First-principles data

According to HSE, a neutral N vacancy (site 1 of 2) in Sc2N [R-3m] (24-atom cell) has an average DOS within approximately ±0.4 eV of the Fermi level of 0.655 states/eV per atom.
According to r2SCAN+SOC, HfZr3N2 [Cmmm] has an average DOS within approximately ±0.4 eV of the Fermi level of 0.438 states/eV per atom.
At the r²SCAN level, substitutional gallium on the zinc site (Ga_{Zn}) (site 2 of 3) in Ba2Zn4In3Sn [C222] (on 1 of 12 sublattice sites) shows an average DOS within approximately ±0.4 eV of the Fermi level of 0.368 states/eV per atom.
According to HSE, the (11-20) surface of Sc2SbSe [P-6m2] (9.8 Å film) has an average DOS within approximately ±0.2 eV of the Fermi level of 0.355 states/eV per atom.
At the GGA-PBEsol level, substitutional ruthenium on the iron site (Ru_{Fe}) in ScFe4Al8 [I4/mmm] (on 1 of 8 sublattice sites) shows an average DOS within approximately ±0.4 eV of the Fermi level of 0.570 states/eV per atom, a spin polarization near EF of -19.08 %, a total spin magnetic moment of the cell of 9.15 μ_B and a largest single-site spin moment (m_max) of 1.494 μ_B.
At the GGA-PBEsol level, SbGaO2Se [P4mm] shows a theoretical energy band gap of 0.54 eV.
According to r²SCAN, the (0001) surface of NpBr3 [P63/m] (4.4 Å film) (remark: doubtful: it includes the strain energy of another functional's geometry) has a surface energy γ of 0.02 J m-2.
At the LDA level, a (110)-oriented CoPt3 surface [Pmmm] (film 8.8 angstroms in thickness) shows a work function Φ of 5.84 eV.
At the SevenNet-0 (machine-learned potential) level, a (0001)-oriented CrSi2-type TaGe2 surface (film 6.7 angstroms in thickness) shows a surface energy γ of 1.17 J m-2.
At the GGA-PBEsol level, a (110)-oriented Zr2ZnIn surface [P4/mmm] (film 4.3 angstroms in thickness) shows a surface energy γ of 1.57 J m-2.
At the HSE level, the (11-20) surface of RaGaAs [P3m1] (13.1 Å film) shows a surface energy γ of 0.37 J m-2.
According to PET-MAD-S 1.6+D3(BJ) (machine-learned potential), CuAgGa2Se4 [I-4] has a bulk modulus B of 62 GPa.